| formula | space group | system | functional | remark | result |
|---|---|---|---|---|---|
| monoclinic Bi3 O6 Sc1(010) surface | #14 | 9.2 Å film | DFT-r2SCAN | - | surface energy 0.5 J/m² |
| rhombohedral Al1 Au4 Mg1 Zn2 | #166 | - | DFT-HSE06 | - | calculated band gap 0.0 eV |
| ThSi2-type yttrium disilicide | - | point defect Nb_Si, 1 in 20 | r²SCAN+SOC | doubtful: it includes the strain energy of another functional's geometry | substitution energy 0.7 eV |
| tetragonal Pt8 Sn1(001) surface | #139 | 7.9 Å film | r²SCAN+SOC | - | work function 5.4 eV |
| triclinic Bi2 Cl7 Tl1 | #2 | point defect Va_Tl^0, 40-atom cell, from the pure elements | mBEEF | doubtful: it includes the strain energy of another functional's geometry | defect formation energy 3.4 eV |
| trigonal Ag3 Mg4 Rh2(0001) surface | #164 | 8.4 Å film | PBEsol+DMFT | - | largest lasting moment of a d shell in the paramagnet 0.027 μB; largest instantaneous moment of a d shell 0.934 μB; mass enhancement of the quasiparticles 1.040 |
| monoclinic Ni5 Rh1 Ti6(100) surface | #12 | 6.4 Å film | DFT-r2SCAN | - | density of states within about 0.2 eV of the Fermi level 1.137 states/eV per atom |
| cubic Mo1 Rh1 Ta1 Ti1(110) surface | #216 | 6.6 Å film | DFT-HSE06 | - | calculated band gap 0.0 eV |
| orthorhombic Ru1 V3(001) surface | #63 | 10.4 Å film | HSE03 | doubtful: it includes the strain energy of another functional's geometry | surface energy 3.2 J/m² |
| cubic Al3 Co4 Ga5 | #215 | - | DFT-r2SCAN | doubtful | energy of mixing from CoAl2 and CoGa2 in the Fm-3m structure -9.266 meV/atom |
| Ru2Cu3Al5 | C2/m | - | optPBE-vdW | - | density of states within about 0.4 eV of the Fermi level 0.317 states/eV per atom |
| monoclinic KFeCl4 (potassium tetrachloroferrate(III)) | #14 | (001) slab, 4.9 Å film | DFT-PBEsol | - | ionization potential 7.0 eV |